Calculated properties

Compound  Space group  Case  Method  Remark  Result
a-InGaO (In:Ga = 1:1)  -  In atom (with a share of the trapped electrons; neighbours O at 2.09, 2.10, 2.19 and 2.21 Å; nearest metal Ga at 2.97 Å; 1.91 Å from the defect) at an O vacancy (charge 0; the missing O was bonded to 2 In and 1 Ga; nearest metals Ga at 1.7 Å, In at 1.9 Å, In at 2.0 Å, Ga at 3.7 Å and In at 3.7 Å)  DFT-r2SCAN  such values missed their lab check, which had only other elements; a learned potential made the glass; the structure isn't a minimum in HSE06  nuclear quadrupole interaction constant C_Q(¹¹⁵In) 216 MHz; asymmetry parameter of the nuclear quadrupole interaction 0.57
dissociative attachment process e + MoO2H → O⁻ + Mo(O)H in the gas phase  -  -  B2GP-PLYP-D3(BJ)//ωB97X-D3(BJ)  not checked against measurements  minimum energy thermochemically required for the reaction at 0 K 5.36 eV
gaseous tris(cyclopentadienyl)scandium (ScCp3)  -  Sc atom (bonded to 15 C), isolated molecule  r2SCAN ΔSCF on r2SCAN+rVV10 geometries  its lab check passed, but lacked some of these elements; its calibration, in a metal, may not carry over; less sure for a transition metal in a compound  Sc 2p3/2 binding energy (referenced to the vacuum level, calibrated to one measured line) 405.74 eV
reaction step from AlH3Cl* and MoO2Cl* to MoHO2Cl* and AlH2Cl* on the Mo(110) facet  -  -  harmonic transition-state theory on r2SCAN+rVV10//rev-vdW-DF2  the same calculation in rev-vdW-DF2 missed its lab check on barriers; the barrier may be far too high, as the path may not begin at the reactant's lowest pose; the path may not begin at the reactant's pose; only an estimate, as no saddle converged  log10(k_rev/s⁻¹) at 300 °C, per site at unit coverages -0.9
gas-phase reaction BiH2(SMe) → BiH + MeSH  -  -  ωB97M-V//PBE0-D3(BJ)  not checked against measurements; spin-orbit coupling is treated only roughly  reaction enthalpy at 298 K 48.5 kJ mol⁻¹; free energy change ΔG for the reaction at 298 K, 1 bar 9 kJ mol⁻¹; free energy change ΔG for the reaction at 500 K, 1 bar -18 kJ mol⁻¹; free energy change ΔG for the reaction at 700 K, 1 bar -44 kJ mol⁻¹
In-Ga-Zn oxide (amorphous, 3:1:2 metal atomic ratio)  -  Zn atom (bonded to 5 O; 2.51 Å from the defect) at interstitial H (charge -1; as a hydroxyl; nearest metals Zn at 2.4 Å, Zn at 2.4 Å, Zn at 2.5 Å, In at 2.8 Å and In at 2.9 Å)  DFT-r2SCAN  such values missed their lab check; a learned potential made the glass; metals trap two of the electrons, and in HSE06 such forms are almost never as stable as charge +1  C_Q(⁶⁷Zn) 16.6 MHz; asymmetry parameter of the nuclear quadrupole interaction 0.88
WOI2(ads) → WOI(ads) + I(ads) on Si-terminated tetragonal WSi2(112)  -  -  optB88-vdW//rev-vdW-DF2  the same calculation in rev-vdW-DF2 missed its lab check; the surface itself rearranges; no saddle, as the path falls straight to the products; the top lies below the separated reactants or products  activation energy along the proposed path, from the adsorbed reactant -0.05 eV
diamond cubic silicon  No. 227  pair made of a substitutional In atom and a substitutional In atom, charge -1, spin 1/2, about D3d symmetry, nucleus: Si with 4 Si at 2.34 to 2.36 Å, 7.55 Å from the atom with the most spin, mean of 6 alike  DD-PBE0 on HSE06 geometries  the isotropic part lacks core polarization  isotropic HFCC of ²⁹Si -4.04 MHz; A_dip(²⁹Si) (A∥ = A_iso + 2A_dip) -1.04 MHz
amorphous InGaZnO4 (cooled at 3 K/ps)  -  O atom (neighbours Ga at 1.83 Å (which has 4 O), Ga at 1.84 Å (4 O), In at 2.25 Å (6 O); 2.84 Å from the defect) at interstitial H (charge -1; as H on metal; nearest metals In at 1.7 Å, Zn at 2.5 Å, Ga at 2.7 Å, Ga at 2.7 Å and Ga at 3.6 Å)  r2SCAN ΔSCF  not checked against measurements; a learned potential made the glass; usually not the lowest form at this charge; includes a lasting rearrangement of the glass; without the cell's charged background, about 0.2 eV higher per unit of positive charge  O 1s binding energy relative to the average for oxygen in the defect-free film -0.63 eV
gas-phase dissociative electron attachment e⁻ + TeH(NHMe) → Te(NHMe) + H⁻  -  -  r2SCAN-D4//ωB97X-D3(BJ)  not checked against measurements  minimum energy thermochemically required for the reaction at 0 K 1.78 eV
first transition state in the aqueous cleavage of the Si-H bond of Si(SiH3)3-H (a cluster model of silicon) by OH⁻ with N(CH3)4⁺  -  3 further explicit waters, etchant at 1 mol/L, its parts already together, associative path; at this point: Si-O forms  ωB97M-V/SMD//B3LYP-D4  -  WBI of the Si–H bond to the leaving group 0.92; IAO partial charge of the central Si 0.17 e; IAO-derived partial atomic charge on the H being displaced -0.13 e; Wiberg bond order (WBO) of the forming silicon–oxygen bond 0.16
ferroelectric lithium niobate  -  Cu in an interstitial position  r2SCAN with HSE06 band edges  a lower state may be missing; less sure for a partly filled d or f shell; the carriers may be the host's own; a charge may not be stable; the host's gap is unsure; the guest may have taken a host atom's site  (+4/+3) level relative to the valence band maximum 0.79 eV; (+4/+3) level's depth below the conduction band minimum 4.24 eV
Ru substituting for one Ir atom at a depth of 2.3 Å in Al/Ir-terminated IrAl(110)  -  -  BEEF-vdW on rescaled rev-vdW-DF2 geometries  the same calculation in rev-vdW-DF2 missed its lab check on pure metals  reaction energy ΔE for host + Ru(s) → Ru-substituted host + Ir(s) 0.31 eV; energy change on moving the impurity to this site from an equivalent site 4.4 Å below the surface 0.20 eV
gas-phase dissociative ionization e⁻ + Fe(C4H6) → Fe⁺ + 1,3-C4H6 + 2 e⁻  -  ligand: butadiene  ωB97M-V//ωB97X-D3(BJ)  not checked against measurements; a ground state's spin is unsure  minimum energy thermochemically required for the reaction at 0 K 8.81 eV
3C-SiC  F-43m  Rh on C's site, charge +1, no free-carrier scattering, 1e20 defects/cm³  PBEsol (partly with r2SCAN force constants) + T-matrix and Boltzmann transport  the same calculation in r2SCAN missed its lab check on dopants that give free carriers; from a small supercell, whose images affect the defect strongly  mean rate of pure mass-difference scattering of phonons by defects at 2 THz 1.0 ns⁻¹; mean rate of pure mass-difference scattering of phonons by defects at 3 THz 8.2 ns⁻¹; mean rate of pure mass-difference scattering of phonons by defects at 4 THz 59 ns⁻¹; mean rate of pure mass-difference scattering of phonons by defects at 6 THz 270 ns⁻¹; mean rate of pure mass-difference scattering of phonons by defects at 8 THz 80 ns⁻¹; mean rate of pure mass-difference scattering of phonons by defects at 12 THz 82 ns⁻¹
polar orthorhombic (Pca21) ZrO2 with Mg on 3.12% of the cation sites and Mo on 3.12% of the cation sites  -  zero stress, single Zr30MgMoO64 SQS, single domain, axis 1 ∥ long axis, axis 3 ∥ P (fluorite reference)  DFT-PBEsol  not checked against measurements  stress-form piezoelectric constant (e33) -1.74 C m⁻²; stress-form piezoelectric constant (e31) -2.21 C m⁻²; stress-form piezoelectric constant (e32) -2.01 C m⁻²; stress-form piezoelectric constant (e15) -0.33 C m⁻²; stress-form piezoelectric constant (e24) 0.79 C m⁻²
homogeneous gas reaction ReF6 + SiH3 → ReF5 + SiH3F (abstraction route)  -  -  ωB97X-D3(BJ)  -  R_Re–F (reacting bond in reactant 1) 1.82 Å; Mayer bond order of the reacting Re-F bond in the first reactant 1.07; Re Hirshfeld charge (first reactant) 0.92 e
free-standing (100) slab of antipolar orthorhombic (Pbca) HfO2 with 6 cation layers  -  clean (1×2) slab, indexed to a 10.0 Å × 5.2 Å × 5.0 Å cell  r2SCAN+rVV10  not checked against measurements  eff. coordination no., cation layer 1 from the surface, avg. of both faces 5.05; eff. coordination no., cation layer 2 from the surface, avg. of both faces 6.7; eff. coordination no., cation layer 3 from the surface, avg. of both faces 6.9
ZrTiTe4  P2/m  r2SCAN structure, axes b < c < a  HSE06 + Boltzmann transport with a constant mean free path  the same calculation in r2SCAN missed its lab check; without dispersion, so weakly bound layers or chains may lie too far apart; so anisotropic that a polycrystal's value can lie far from the mean  ordinary Hall coefficient R_0 in the weak-field limit at 295 K, averaged over directions (negative for electron-like carriers) -61.4 ×10⁻¹⁰ m³/C
rutile TiO2 with 1 Zr for Ti in 8 formula units  -  (001) film at -2% biaxial strain, space group C2/m, the ideal rutile cell's axes a ≤ b  PBEsol on r2SCAN+rVV10 geometries  not checked against measurements  mean Z*_aa(O) -3.13 e; average Born effective charge of O along the b axis -3.13 e; Born effective charge along c averaged over all O ions -3.66 e
polar orthorhombic (Pca21) ZrO2 with Sr on 6.25% of the cation sites and compensating vacancies on 3.12% of the O sites, with the dopants filling adjacent cation planes in turn, normal to the polar phase's c axis  -  stress-free, Zr30Sr2O62 cell, single domain, axis 1 the long one and 3 along the polarization as counted from fluorite  DFT-PBEsol  not checked against measurements  stress-form piezoelectric constant (e31) -0.59 C m⁻²; stress-form piezoelectric constant (e32) -2.28 C m⁻²; stress-form piezoelectric constant (e15) -0.10 C m⁻²; stress-form piezoelectric constant (e24) 0.71 C m⁻²
NH2/NH-terminated β-Si3N4(0001) with 6.0 NH2 nm⁻² and 6.0 NH nm⁻²  -  surface N atom (bonded to 2 H, and to C of the adsorbate; accepting an H bond from N; 0.7 Å above the adsorbate-free surface's top heavy atom) beside reacted W(CO)6 (turned into C6H2NO6W (with NH2 from the slab, on Si)), surface coverage 0.67 nm⁻²  r2SCAN ΔSCF on r2SCAN+rVV10 geometries  its lab check passed, but had no case like this; other products may be lower  N 1s XPS binding energy referred to the vacuum level of the surface before adsorption and calibrated to a single measured peak 403.73 eV; nitrogen 1s core-electron binding energy shift (ΔCEBE) from the same level in the substrate 3.31 eV; N 1s BE shift from the substrate line (initial-state part only) 2.73 eV; final-state (screening) contribution to the N 1s binding energy shift from the substrate line 0.58 eV
vacancy-compensated Zn-doped ZrO2 (monoclinic, P21/c) with 3.12% Zn on cation sites and 1.56% vacancies on O sites  -  fully relaxed Zr31ZnO63 supercell, one special quasi-random structure  DFT-r2SCAN  not checked against measurements  shortest cell edge in the pseudocubic setting 5.158 Å; length of the middle pseudocubic axis 5.215 Å; longest pseudocubic lattice parameter 5.331 Å
CH3CH(CH2)CH3* ⟶ CH3CH(CH)CH3* + H* at the Al-terminated (110) facet of γ-phase TiAl  -  -  harmonic transition-state theory on rev-vdW-DF2  this method missed its lab check on barriers  log10(k_1/s⁻¹), forward step, T = 200 °C 5.9; log10(k_1/s⁻¹), forward step, T = 300 °C 7.0; log10(k_1/s⁻¹), forward step, T = 400 °C 7.8; log10(k_rev/s⁻¹) at 300 °C, per site at unit coverages 2.5